Calculated properties

Crystal, Symmetry, Case, Theory, Remark, Result
CaTl3, Pm-3m, "(111) surface, 16.5 Å film", r2SCAN+SOC, doubtful: it includes the strain energy of another functional's geometry, γ_surf 0.43 J/m^2
Hf2MnRh, "P4/mmm, No. 123", "Mn_Rh^{0} defect, 32 atoms/cell", hybrid DFT (HSE06), -, mean density of states in a window of roughly ±0.4 eV centred on EF 0.210 states/eV per atom
BaMgAg, "P4/nmm, No. 129", -, SevenNet-l3i5 (machine-learned potential), -, wavenumber of the lowest-lying optical phonon at the Brillouin zone centre (negative if imaginary) 49.28 cm-1
Ti2Pt3Cu3(10-10), "R32, No. 155", thickness t = 4.0 Å, DFT (r2SCAN), -, mean nearest-neighbour distance 2.466 angstrom; film thickness measured between the outermost atomic centers 2.956 angstrom; shortest interatomic distance d_min 2.376 angstrom
SrPdAs(11-20), "P63/mmc, No. 194", thickness t = 8.5 Å, hybrid DFT (HSE06), -, mean density of states in a window of roughly ±0.2 eV centred on EF 0.342 states/eV per atom
CoNiCu2, "R-3m, No. 166", -, EAM (force field), -, bulk modulus 142 GPa
Te2As2S, "P-1, No. 2", "free-standing 2D crystal, 1L", HSE06+D3(BJ), -, conduction band minimum below the vacuum level 4.73 eV
FeRh2Sn, "I4/mmm, No. 139", -, DFT (r2SCAN), -, mean density of states in a window of roughly ±0.2 eV centred on EF 0.297 states/eV per atom; mean magnitude of the group velocity on the Fermi surface 6.028 10⁵ m/s; spin polarization P close to the Fermi level -17.76 %; maximum site-projected spin moment 3.401 μ_B